N on Si's site next to Zn on Si's site in diamond cubic Si (Fd-3m) (charge 0, spin 1/2, about Cs symmetry, nucleus: Si with 4 Si at 2.36 to 2.38 Å, 3.86 Å from the atom with the most spin, mean of 2 alike) was studied in r2SCAN on HSE06 geometries, where its atomic spin population (Voronoi partitioning) equals 0.029 electrons.

Within r2SCAN on HSE06 geometries, a Ta_i center in β-silicon nitride (P63/m, hexagonal) (charge +2, spin 3/2, about S6 symmetry, nucleus: Ta with 6 N at 2.37 Å, part of the defect and with the most spin) is found to have an atomic spin population (Voronoi partitioning) of 2.225 electrons.

A Zr_Hf center in m-hafnia (charge -1, spin 1/2, about C1 symmetry, nucleus: Hf with 7 O at 2.05 to 2.25 Å, 5.77 Å from the atom with the most spin) was studied in DFT-HSE06, where its atomic spin population (Voronoi partitioning) equals 0.005 electrons and its d-orbital spin population in the atom's PAW sphere equals 0.004 electrons.

Within DD-PBE0 on HSE06 geometries, a vacancy of Si next to interstitial H in 4H-SiC (P63mc) (4H polytype, charge 0, spin 3/2, on the hexagonal site of Si, about C3v symmetry, nucleus: Si with 4 C at 1.85 to 1.89 Å, 1.85 Å from the atom with the most spin, mean of 3 alike) (remark: a state with opposed spins is lower; not HSE06's ground state) is found to have an atomic spin population (Voronoi partitioning) of 0.010 electrons.

The C_Si–C_Si center in alpha-quartz silica (charge +1, spin 1/2, about C1 symmetry, nucleus: Si with 4 O at 1.61 Å, 3.53 Å from the atom with the most spin) was studied in DFT-HSE06, where its atomic spin population (Voronoi partitioning) equals 0.000 electrons.